{"compound": "O vacancy (V_O) in an MIM stack of amorphous ZrO2 with TiN(001) electrodes, 5.2 more O atoms/nm²", "system": "in the a-ZrO2 dielectric, 4.1 Å from the terminating plane of the electrode at interface 1, first shell of 3 Zr, density per area 8.6×10¹³ cm⁻²", "method": "HSE06 hybrid DFT", "remark": "one site in one model; only metastable here", "number of Bader electrons that the electrode gains from the defect": 0.70, "shortest distance across the vacancy, Zr-Zr [Å]": 3.83}
{"compound": "O vacancy (V_O) in an MIM stack of amorphous HfO2 with TaN(001) electrodes, 4.8 more O atoms/nm²", "system": "site coordinated to 2 Hf and 1 Ta, 2.0 Å from the electrode's surface plane at interface 1, 8.0×10¹³ cm⁻²", "method": "HSE06 hybrid DFT", "remark": "one site in one model; includes another atom's leaving its site; only metastable here", "number of Bader electrons that the electrode gains from the defect": 1.19}
{"compound": "O vacancy in a Ti3AlC(001)/amorphous HfO2/Ti3AlC(001) stack", "system": "in the a-HfO2 dielectric, 7.4 Å from the terminating plane of the electrode at interface 2, first shell of 3 Hf, density per area 7.2×10¹³ cm⁻²", "method": "r2SCAN meta-GGA", "remark": "one site in one model", "number of Bader electrons that the electrode gains from the defect": -0.01, "shortest distance across the vacancy, Hf-Hf [Å]": 3.13}
{"compound": "N on O's site in a stack of amorphous HfO2 and amorphous SiO2 between TiN(001) electrodes with 1.7 more O per nm²", "system": "2.1 Å from the electrode's outer plane at interface 2 (with the amorphous SiO2), at a site bonded to 1 Si + 1 Ti, 8.6×10¹³ per cm²", "method": "HSE06 hybrid DFT", "remark": "one site in one model", "number of Bader electrons that the electrode gains from the defect": -0.22, "Bader charge of the N atom [e]": -1.70}
{"compound": "Mo on Al's site in a stack of amorphous Al2O3 between Mo(110) electrodes with 6.2 more O per nm²", "system": "1.9 Å from the electrode's outer plane at interface 1, at a site bonded to 5 O, 8.9×10¹³ per cm²", "method": "LAK", "remark": "one site in one model; includes another atom's leaving its site", "number of Bader electrons that the electrode gains from the defect": -0.32, "Bader charge of the Mo atom [e]": 1.28}
{"compound": "interstitial H in a TiN(111)/m-HfO2(001)/TiN(111) stack", "system": "separation of 0.9 Å from the electrode's top atomic plane facing interface 1, areal concentration 6.3×10¹³ cm⁻²", "method": "LAK", "remark": "one site in one model", "number of Bader electrons that the electrode gains from the defect": -0.56, "Bader charge of the H atom [e]": -0.74}
{"compound": "an O vacancy in a stack of amorphous Al2O3 between TiN(001) electrodes", "system": "2.2 Å from the electrode's outer plane at interface 1, at a site bonded to 3 Al + 1 Ti, 8.6×10¹³ per cm²", "method": "LAK", "remark": "one site in one model", "number of Bader electrons that the electrode gains from the defect": 0.14}
{"compound": "oxygen vacancy in W(110)/a-HfO2/W(110) stack", "system": "in the a-HfO2 dielectric, 5.8 Å from the terminating plane of the electrode at interface 1, first shell of 4 Hf, density per area 8.8×10¹³ cm⁻²", "method": "HSE06 hybrid DFT", "remark": "one site in one model; unstable Bader basins", "number of Bader electrons that the electrode gains from the defect": 0.03}
{"compound": "W on Si's site in a stack of amorphous SiO2 between W(110) electrodes with 1.8 more O per nm²", "system": "2.2 Å from the electrode's outer plane at interface 1, at a site bonded to 4 O, 8.8×10¹³ per cm²", "method": "DFT (PBEsol)", "remark": "one site in one model; the defect moves or rebonds away from this site; includes another atom's leaving its site", "number of Bader electrons that the electrode gains from the defect": -0.07, "Bader charge of the W atom [e]": 1.81}
{"compound": "F on O's site in a stack of orthorhombic Hf0.5Zr0.5O2 between W(001) electrodes with 6.0 more O per nm²", "system": "2.4 Å from the electrode's outer plane at interface 1, at a site bonded to 1 W + 2 Zr, 7.5×10¹³ per cm²", "method": "r2SCAN meta-GGA", "remark": "one site in one model", "number of Bader electrons that the electrode gains from the defect": 0.48, "length of the F atom's shortest bond, to Zr [Å]": 2.05, "Bader charge of the F atom [e]": -0.79}
{"compound": "vacancy on an O site in a stack of (010)-oriented monoclinic HfO2 between Mo(110) electrodes, enriched by 5.6 O atoms per square nanometre", "system": "site coordinated to 2 Hf and 1 Mo, 1.9 Å from the electrode's surface plane at interface 1, 9.4×10¹³ cm⁻²", "method": "DFT (PBEsol)", "remark": "one site in one model", "number of Bader electrons that the electrode gains from the defect": 0.75}
{"compound": "H_i in a supercell of a-SiO2 between TaN(001) electrode slabs with an added 4.0 O per nm²", "system": "separation of 1.6 Å from the electrode's top atomic plane facing interface 1, areal concentration 8.0×10¹³ cm⁻²", "method": "HSE06 hybrid DFT", "remark": "one site in one model", "number of Bader electrons that the electrode gains from the defect": -0.33, "Bader charge of the H atom [e]": -0.46}
{"compound": "V_O defect in a TiN(111)–orthorhombic Hf0.5Zr0.5O2–TiN(111) capacitor with 5.6×10¹⁴ cm⁻² of excess oxygen", "system": "host: orthorhombic Hf0.5Zr0.5O2, site coordination: 2 Hf + 1 Zr, distance from electrode surface plane: 7.1 Å at interface 1, density: 6.3×10¹³ cm⁻²", "method": "LAK", "remark": "one site in one model", "number of Bader electrons that the electrode gains from the defect": -0.39}